## Ni3MnO4 in No. 166
derived from harmonic phonons (r2SCAN+U, with PBEsol+U's Born charges) results
volumetric specific heat at 298 K from r2SCAN+U harmonic phonons: 3.55 MJ/(m³·K)